We ran PBEsol on K$_2$TiBr$_6$ (potassium hexabromotitanate(IV)) (I4/m) and found that its Debye temperature from elastic constants is 124.5 K.

We ran r²SCAN on ZrIr intermetallic (P4/mmm) and found that its Debye temperature from elastic constants is 260.3 K.

We ran r²SCAN on the barium tin oxide BaSn$_3$O$_4$ (P$\bar{6}$2c) and found that its Debye temperature from elastic constants is 243.0 K.

When Ba$_2$Br$_2$FH (P$\bar{4}$m2) is calculated with PBEsol, the Debye temperature from elastic constants is 217.8 K.

We ran PBEsol on Y4Ni4Ga (C2/m) and found that its Debye temperature from elastic constants is 249.9 K.

When Sr2PdH4 (I4/mmm) is calculated with LDA, the Debye temperature from elastic constants is 315.9 K.

We ran PBEsol on ZrAl2N (Cmmm) and found that its Debye temperature from elastic constants is 518.9 K.

When the cadmium gold fluoride CdAuF$_5$ (P$\bar{1}$) (on the lattice of CaAuF5) is calculated with PBEsol, the Debye temperature from elastic constants is 183.2 K.

We ran PBEsol on the francium rubidium manganese fluoride FrRbMnF$_5$ (Pmmm) and found that its Debye temperature from elastic constants is 192.3 K.

When As$_4$BGa$_3$ (Cm) is calculated with SevenNet-l3i5+D3(BJ) (machine-learned potential), the Debye temperature from elastic constants is 279.4 K.

When the cesium lutetium scandium selenide Cs$_2$LuScSe$_4$ (R$\bar{3}$m) is calculated with r²SCAN, the Debye temperature from elastic constants is 227.6 K.

We ran PET-OMat-S (machine-learned potential) on Al$_3$As$_3$In$_2$Sb$_2$ (Imm2) and found that its Debye temperature from elastic constants is 265.2 K.

When the barium bismuth hydride Ba$_2$BiH (P4/nmm) is calculated with r²SCAN, the Debye temperature from elastic constants is 188.9 K.

We ran rVV10 on IrZrTe4 (P2/m) and found that its Debye temperature from elastic constants is 133.8 K.

We ran PET-MAD-S 1.6 (machine-learned potential) on the calcium copper arsenide CaCuAs (P$\bar{6}$2m) and found that its Debye temperature from elastic constants is 344.4 K.

When BaBrLuTe$_2$ (P4/mmm) is calculated with WC, the Debye temperature from elastic constants is 191.4 K.

We ran r²SCAN on the zirconium hafnium molybdenum nitride Zr$_4$HfMoN$_6$ (C2/m) and found that its Debye temperature from elastic constants is 432.4 K.

We ran r²SCAN on At$_2$Mg (I$\bar{4}$2d) and found that its Debye temperature from elastic constants is 82.76 K.

When CN (Pnnm) is calculated with WC, the Debye temperature from elastic constants is 1724 K.

We ran r²SCAN on the scandium yttrium gallium nitride ScY$_2$Ga$_2$N$_5$ (Imm2) and found that its Debye temperature from elastic constants is 388.0 K.

We ran r²SCAN on FePTe (P2$_1$/c) and found that its Debye temperature from elastic constants is 509.8 K.

When WRh$_2$ intermetallic (I4/mmm) is calculated with HSE06, the Debye temperature from elastic constants is 424.9 K.

When Br$_2$Cl$_4$CsRb (R$\bar{3}$m) is calculated with PBEsol, the Debye temperature from elastic constants is 140.3 K.

We ran PBEsol on AuCs$_5$O$_2$Te (P4/mmm) and found that its Debye temperature from elastic constants is 128.1 K.

When the barium silver chromium telluride BaAgCrTe$_3$ (P2$_1$/m) (spins ferromagnetic) is calculated with PBEsol, the Debye temperature from elastic constants is 191.4 K.

When Rb$_3$SiTe$_3$ (C2/m) (on the lattice of K3SiTe3) is calculated with PBEsol, the Debye temperature from elastic constants is 154.2 K.

When the cobalt rhodium arsenide CoRhAs$_2$ (P2$_1$/m) is calculated with PBEsol, the Debye temperature from elastic constants is 399.1 K.

We ran HSE06 on Mg$_6$S$_5$Se (C2/m) and found that its Debye temperature from elastic constants is 538.1 K.

When Au$_8$Zn$_2$Mg intermetallic (C2/m) is calculated with PBEsol, the Debye temperature from elastic constants is 193.4 K.

We ran r²SCAN on Ni$_3$Sn intermetallic (I4/mmm) and found that its Debye temperature from elastic constants is 382.4 K.

When AgBaFSe (P4/nmm) is calculated with PBEsol, the Debye temperature from elastic constants is 235.5 K.

We ran r²SCAN on the gold gallium germanide Au$_2$GaGe$_2$ (Cmc2$_1$) and found that its Debye temperature from elastic constants is 190.2 K.